When aqueous Si-Si bond oxidation by H2O2 with added NH3 in the SiH(SiH3)(OH)-SiH3 cluster used to model silicon (3 further explicit waters, etchant at 1 mol/L, its parts already together, multistep oxidation) is calculated with r2SCAN-D4/SMD//B3LYP-D4 (remark: this method missed its lab check), the complexation free energy at 25 °C (reactant complex minus separated reactants) is 10.7 kJ mol⁻¹, the Gibbs free energy of the first transition state (Si-O bond formation and H transfer) relative to the separated reactants at 25 °C is 33.1 kJ mol⁻¹, the free energy of the adduct intermediate relative to the isolated reactants at 25 °C is 24.4 kJ mol⁻¹, the free energy of the second transition state (Si–O bond forming, Si–Si and O–O bonds breaking, hydrogen transfer) with respect to the isolated reactants at 25 °C is 19.6 kJ mol⁻¹ and the ΔG_PC relative to isolated reactants (T = 25 °C) is -502.6 kJ mol⁻¹.
We ran ωB97M-V/C-PCM//B3LYP-D4 on OH⁻-induced splitting of Si(OH)F2-GeH3 (SiGe model cluster) at its Si–Ge bond under aqueous conditions (3 further explicit waters, etchant at 1 mol/L, associative path) (remark: this method missed its lab check) and found that its complexation free energy at 25 °C (reactant complex minus separated reactants) is -39.5 kJ mol⁻¹, its Gibbs energy change at 25 °C on going from the separated reactants to transition state 1 (Si-O formation accompanied by 2 H transfers) is 8.2 kJ mol⁻¹, its relative Gibbs energy of intermediate 1 (adduct, 25 °C, separated reactants = 0) is -62.2 kJ mol⁻¹, its Gibbs free energy of TS2 (Si–Ge bond cleavage) relative to the separated reactants at 25 °C is -33.5 kJ mol⁻¹, its ΔG(IM2) relative to isolated reactants (bond cleaved, new group on central atom, T = 25 °C) is -64.5 kJ mol⁻¹ and its ΔG(TS3, H transfer) vs. separated reactants at 25 °C is -56.8 kJ mol⁻¹.
When the hafnium silicate model compound SiF3-OHf(OH)3 undergoing Si–O cleavage by HF in aqueous medium (3 further explicit waters, etchant at 1 mol/L, associative path) is calculated with PBE0-D3(BJ)/SMD//B3LYP-D4 (remark: this method missed its lab check; includes the metal's uptake of water; the metal may hold too few waters; forms with a further bridge, which can be much lower, were left out), the complexation free energy at 25 °C (reactant complex minus separated reactants) is -41.0 kJ mol⁻¹, the Gibbs energy of activation Δ‡G for TS1 measured from the isolated reactants (formation of the Si-F bond, 25 °C) is -26.2 kJ mol⁻¹, the relative Gibbs energy of intermediate 1 (adduct, 25 °C, separated reactants = 0) is -50.0 kJ mol⁻¹, the free energy at 25 °C of the second activated complex (2 hydrogen transfers) relative to the sum of the individual reactant free energies is -12.3 kJ mol⁻¹, the Gibbs free energy change from the separated reactants to the second intermediate, an adduct, at 25 °C is -28.2 kJ mol⁻¹ and the ΔG(TS3, Si–O formation) vs. separated reactants at 25 °C is -11.0 kJ mol⁻¹.
When the aqueous cleavage of the Ti-O bond of Ti(OH)3-OTi(OH)3 (a cluster model of TiO2) by water (4 further explicit waters, in pure water, hydrolysis) is calculated with ωB97M-V/C-PCM//B3LYP-D4 (remark: this method missed its lab check; includes the metal's uptake of water; the metal may hold too few waters; forms with a further bridge, which can be much lower, were left out), the complexation free energy at 25 °C (reactant complex minus separated reactants) is -10.7 kJ mol⁻¹, the relative Gibbs free energy of the Ti–O cleavage TS at 25 °C (separated reactants = 0) is 40.0 kJ mol⁻¹ and the ΔG_PC relative to isolated reactants (T = 25 °C) is 31.4 kJ mol⁻¹.
We ran ωB97M-V/C-PCM//B3LYP-D4 on the aqueous cleavage of the Ge-O bond of GeH(SiH3)2-OH (a cluster model of SiGe) by OH⁻ (3 further explicit waters, etchant at 1 mol/L, associative path) (remark: this method missed its lab check) and found that its complexation free energy at 25 °C (reactant complex minus separated reactants) is 8.6 kJ mol⁻¹, its Gibbs free energy of the first transition state (Ge-O bond formation and H transfer) relative to the separated reactants at 25 °C is 28.4 kJ mol⁻¹, its free energy of the adduct intermediate relative to the isolated reactants at 25 °C is 23.7 kJ mol⁻¹, its relative Gibbs energy of TS2 (Ge-O cleavage and H transfer, 25 °C, separated reactants = 0) is 33.4 kJ mol⁻¹ and its ΔG_PC relative to isolated reactants (T = 25 °C) is 9.0 kJ mol⁻¹.
We ran LC-ωPBE-D3(BJ)/SMD//B3LYP-D4 on aqueous H2O2 with HCl oxidizing the Si-Si bond of the Si native-oxide model cluster SiH(OSiH3)(SiH3)-SiH3 (3 further explicit waters, etchant at 1 mol/L, its parts already together, one-step oxidation) (remark: this method missed its lab check) and found that its complexation free energy at 25 °C (reactant complex minus separated reactants) is 30.3 kJ mol⁻¹, its TS free energy vs. isolated reactants (2 new Si-O bonds, Si-Si and O-O cleaved, 2 H transfers) at 25 °C is 129.1 kJ mol⁻¹ and its ΔG_PC relative to isolated reactants (T = 25 °C) is -491.9 kJ mol⁻¹.
When the aqueous cleavage of the Sn-O bond of Sn(OH)3-OSn(OH)3 (a cluster model of SnO2) by HO2⁻ (keeping its O-O bond) (3 further explicit waters, etchant at 1 mol/L, a path on which the metal first binds the new group) is calculated with ωB97M-V/C-PCM//B3LYP-D4 (remark: this method missed its lab check; includes the metal's uptake of water; the metal may hold too few waters; forms with a further bridge, which can be much lower, were left out), the complexation free energy at 25 °C (reactant complex minus separated reactants) is -147.5 kJ mol⁻¹, the Gibbs energy of activation Δ‡G for TS1 measured from the isolated reactants (formation of the Sn-O bond, 25 °C) is -143.4 kJ mol⁻¹ and the relative Gibbs energy of intermediate 1 (bond intact, new group other than H2O on the metal center, 25 °C, separated reactants = 0) is -170.3 kJ mol⁻¹.
When aqueous-phase scission of the hafnium–oxygen bond in Hf(OH)3-OHf(OH)3 (a molecular model for HfO2) by the F⁻ ion (2 further explicit waters, etchant at 1 mol/L, a path on which the metal first binds the new group) is calculated with ωB97M-V/SMD//B3LYP-D4 (remark: this method missed its lab check; includes the metal's uptake of water; the metal may hold too few waters; forms with a further bridge, which can be much lower, were left out), the complexation free energy at 25 °C (reactant complex minus separated reactants) is -48.5 kJ mol⁻¹, the Gibbs energy of activation Δ‡G for TS1 measured from the isolated reactants (formation of the Hf-F bond, 25 °C) is -31.9 kJ mol⁻¹, the relative Gibbs energy of intermediate 1 (bond intact, new group other than H2O on the metal center, 25 °C, separated reactants = 0) is -109.1 kJ mol⁻¹, the G_rel of the 2nd TS (H transfer, 25 °C, reference: reactants at infinite separation) is -55.5 kJ mol⁻¹, the ΔG of the second intermediate vs. separated reactants (bond intact, new ligand other than H2O on the metal, 25 °C) is -113.8 kJ mol⁻¹ and the ΔG(TS3, Hf–O cleavage + H transfer) vs. separated reactants at 25 °C is -57.5 kJ mol⁻¹.
We ran ωB97M-V/SMD//B3LYP-D4 on aqueous H2SO5 oxidation of the Si–H bond in the SiGe model cluster SiH2(GeH3)–H (3 further explicit waters, etchant at 1 mol/L, its parts already together, one-step oxidation) (remark: this method missed its lab check) and found that its complexation free energy at 25 °C (reactant complex minus separated reactants) is 30.4 kJ mol⁻¹ and its ΔG_PC relative to isolated reactants (T = 25 °C) is -399.8 kJ mol⁻¹.
We ran PBE0-D3(BJ)/SMD//B3LYP-D4 on the aqueous-phase F⁻ attack that cleaves the Si–N bond of the SiN_x model cluster SiF3-N(SiH3)2 (6 further explicit waters, etchant at 1 mol/L, associative path) (remark: this method missed its lab check) and found that its complexation free energy at 25 °C (reactant complex minus separated reactants) is 23.9 kJ mol⁻¹, its relative Gibbs energy of intermediate 1 (adduct, 25 °C, separated reactants = 0) is -29.0 kJ mol⁻¹, its Gibbs free energy of TS2 (Si–O bond formation) relative to the separated reactants at 25 °C is -1.3 kJ mol⁻¹, its Gibbs free energy change from the separated reactants to the second intermediate, an adduct, at 25 °C is -15.7 kJ mol⁻¹, its Gibbs free energy of TS3 (2 H transfers) relative to the separated reactants at 25 °C is 12.8 kJ mol⁻¹ and its ΔG(separated reactants → adduct IM3) at 25 °C is -27.2 kJ mol⁻¹.
We ran ωB97M-V/C-PCM//B3LYP-D4 on the wet-etch step in which HF in water breaks the Ga-As bond of the GaAs cluster model Ga(OH)2(H2O)-AsH2 (no further explicit waters, etchant at 1 mol/L, a path on which the metal first binds the new group) (remark: this method missed its lab check; includes the metal's uptake of water; the metal may hold too few waters) and found that its complexation free energy at 25 °C (reactant complex minus separated reactants) is -6.6 kJ mol⁻¹, its relative free energy of the first TS at 25 °C (Ga–F formation, Ga–O rupture and H transfer, separated reactants taken as zero) is 22.8 kJ mol⁻¹, its relative Gibbs energy of intermediate 1 (bond intact, new group other than H2O on the metal center, 25 °C, separated reactants = 0) is -42.1 kJ mol⁻¹, its free energy at 25 °C of the second activated complex (2 hydrogen transfers) relative to the sum of the individual reactant free energies is 58.4 kJ mol⁻¹, its ΔG of the second intermediate vs. separated reactants (bond intact, new ligand other than H2O on the metal, 25 °C) is 12.7 kJ mol⁻¹ and its ΔG_PC relative to isolated reactants (T = 25 °C) is -7.2 kJ mol⁻¹.
We ran LC-ωPBE-D3(BJ)/SMD//B3LYP-D4 on the aqueous cleavage of the Ge-Ge bond of Ge(OH)F2-GeH3 (a cluster model of germanium) by OH⁻ (3 further explicit waters, etchant at 1 mol/L, associative path) (remark: this method missed its lab check) and found that its complexation free energy at 25 °C (reactant complex minus separated reactants) is -0.4 kJ mol⁻¹, its Gibbs energy change at 25 °C on going from the separated reactants to transition state 1 (Ge-O formation accompanied by 2 H transfers) is 27.7 kJ mol⁻¹, its relative Gibbs energy of intermediate 1 (adduct, 25 °C, separated reactants = 0) is -41.3 kJ mol⁻¹, its relative Gibbs energy of TS2 (Ge-Ge cleavage, 25 °C, separated reactants = 0) is 97.8 kJ mol⁻¹, its ΔG(IM2) relative to isolated reactants (bond cleaved, new group on central atom, T = 25 °C) is 88.4 kJ mol⁻¹ and its ΔG(TS3, H transfer) vs. separated reactants at 25 °C is 89.7 kJ mol⁻¹.
We ran ωB97M-V/C-PCM//B3LYP-D4 on the aqueous cleavage of the Si-O bond of Si(OH)2F-OH by H2PO4⁻ (3 further explicit waters, etchant at 1 mol/L, associative path) (remark: this method missed its lab check) and found that its complexation free energy at 25 °C (reactant complex minus separated reactants) is -10.6 kJ mol⁻¹, its Gibbs energy of activation Δ‡G for TS1 measured from the isolated reactants (formation of the Si-O bond, 25 °C) is 11.9 kJ mol⁻¹, its free energy of the adduct intermediate relative to the isolated reactants at 25 °C is -2.1 kJ mol⁻¹, its relative Gibbs energy of TS2 (Si-O cleavage and H transfer, 25 °C, separated reactants = 0) is 23.5 kJ mol⁻¹ and its ΔG_PC relative to isolated reactants (T = 25 °C) is -9.0 kJ mol⁻¹.
When the wet-etch step in which H3PO4 in water breaks the Si-O bond of the SiO2 cluster model Si(OH)2F-OSi(OH)3 (2 further explicit waters, etchant at 1 mol/L, associative path) is calculated with ωB97M-V/C-PCM//B3LYP-D4 (remark: this method missed its lab check), the complexation free energy at 25 °C (reactant complex minus separated reactants) is -9.4 kJ mol⁻¹, the Gibbs energy of activation Δ‡G for TS1 measured from the isolated reactants (formation of the Si-O bond, 25 °C) is 22.0 kJ mol⁻¹, the free energy of the adduct intermediate relative to the isolated reactants at 25 °C is 22.8 kJ mol⁻¹, the relative Gibbs energy of TS2 (Si-O cleavage and H transfer, 25 °C, separated reactants = 0) is 46.8 kJ mol⁻¹ and the ΔG_PC relative to isolated reactants (T = 25 °C) is 18.2 kJ mol⁻¹.
We ran ωB97M-V/C-PCM//B3LYP-D4 on the aqueous cleavage of the Si-O bond of Si(CH3)2(OH)-OSi(OH)3 (a cluster model of a low-k organosilicate) by HF with H3PO4 (3 further explicit waters, etchant at 1 mol/L, its parts already together, associative path) (remark: this method missed its lab check) and found that its complexation free energy at 25 °C (reactant complex minus separated reactants) is 21.2 kJ mol⁻¹, its Gibbs energy change at 25 °C on going from the separated reactants to transition state 1 (Si-F formation accompanied by 3 H transfers) is 92.9 kJ mol⁻¹, its relative Gibbs energy of intermediate 1 (adduct, 25 °C, separated reactants = 0) is 63.6 kJ mol⁻¹, its Gibbs free energy change from the separated reactants to the second intermediate, an adduct, at 25 °C is 78.9 kJ mol⁻¹ and its ΔG_PC relative to isolated reactants (T = 25 °C) is 4.4 kJ mol⁻¹.
When the aqueous cleavage of the Si-O bond of Si(OSi(OH)3)F2-OSi(OH)3 (a cluster model of SiO2) by acid hydrolysis with H3O⁺ (3 further explicit waters, etchant at 1 mol/L, associative path) is calculated with r2SCAN-D4/SMD//B3LYP-D4 (remark: this method missed its lab check; probably too high, as the hydronium must stay beside the bond), the complexation free energy at 25 °C (reactant complex minus separated reactants) is 17.6 kJ mol⁻¹, the Gibbs energy of activation Δ‡G for TS1 measured from the isolated reactants (formation of the Si-O bond, 25 °C) is 52.7 kJ mol⁻¹, the relative Gibbs energy of intermediate 1 (adduct, 25 °C, separated reactants = 0) is 50.0 kJ mol⁻¹, the G_rel of the 2nd TS (H transfer, 25 °C, reference: reactants at infinite separation) is 71.3 kJ mol⁻¹, the Gibbs free energy change from the separated reactants to the second intermediate, an adduct, at 25 °C is 69.5 kJ mol⁻¹ and the ΔG(TS3, H transfer) vs. separated reactants at 25 °C is 70.7 kJ mol⁻¹.